First-principles data

(2×1)-reconstructed Si(100) carrying one Cl on every dimer atom, etch step (*Ge)SiCl3 + Cl(g) → *Ge• + SiCl4(g) (Cl• breaking the last Si-Ge back bond, from the Si side; once the site has reacted with 2 Cl2; Ge in place of two of the site's Si neighbours), cell area 1.18 nm² / HSE06-D3(BJ)//r²SCAN+rVV10 (remark: not checked against measurements; includes the strain of a crowded layer; without the halogen atom's spin-orbit coupling) / initial-state adsorption energy E_ads (negative values indicate binding): -0.29 eV / reaction energy from the separated reactants to the separated products: -4.19 eV / final-state energy before desorption, relative to the separated reactants: -4.61 eV
α-cristobalite SiO2(101) with 4.9 F atoms per nm², ligand transfer F* + Ga(CH3)3 → CH3* + GaF(CH3)2, which hands CH3 to a top Si atom (originally bonded to 3 O and 1 F), cell area 1.63 nm² / HSE06-D3(BJ)//r²SCAN+rVV10 (remark: not checked against measurements) / initial-state adsorption energy E_ads (negative values indicate binding): -0.42 eV / reaction energy from the separated reactants to the separated products: -0.01 eV / final-state energy before desorption, relative to the separated reactants: -0.34 eV / E_des(product): 0.33 eV